CdTiO3 (R3c); r2SCAN+D3(BJ); static ε_r 39.9 [experiment: CdTiO3 (orthorhombic distorted perovskite, Pnma): static permittivity 250 (298 K)]
monoclinic CuAuNa2Se2 (C2/m); TASK (remark: doubtful); direction-averaged hole mass m_h (harmonic mean) 0.428 m_e
trigonal MgHg5Se2Te4 (P3m1); MACE-MPA-0 (machine-learned potential); formation enthalpy -0.31 eV per atom
orthorhombic AgNa2Cl3 (Immm), +2% (001) biaxial strain, out-of-plane dimension fixed; PBE0; lowest zone-center optical phonon frequency (negative if imaginary) 48.81 cm^-1